First-principles data

Formula; Symmetry; Case; Functional; Result; experimental value
trigonal Mg6S5Te; P3m1, No. 156; -; PBE; "ρ 2.433 g/cm³; average nearest-neighbor distance 2.489 Å; length of lattice vector a 4.139 Å; c 19.96 Å; average Mg-site bond length (4 nearest neighbors) 2.527 Å"; -
orthorhombic WTiO4; Cmmm, No. 65; -; PBEsol; "ρ 7.601 g/cm³; average nearest-neighbor distance 1.971 Å; length of lattice vector a 6.630 Å; lattice constant b 6.859 Å; c 2.841 Å; average W-site bond length (6 nearest neighbors) 1.998 Å"; -
cubic BaZrO3; Pm-3m; started as P4mm; PBEsol; "ρ 6.240 g/cm³; average nearest-neighbor distance 2.269 Å; length of lattice vector a 4.191 Å; shortest Zr nearest-neighbor distance 2.095 Å"; density 6.23 g/cm³ (cubic perovskite, theoretical density), a = 4.193 Å (cubic perovskite)
T-YTaO4; I41/a; -; PBEsol; "ρ 7.631 g/cm³; average nearest-neighbor distance 1.959 Å; length of lattice vector a 5.175 Å; c 10.85 Å; average Ta-site bond length (4 nearest neighbors) 1.887 Å"; YTaO4 (phase not stated): density 7.5 g/cm³ (Nb-activated phosphor)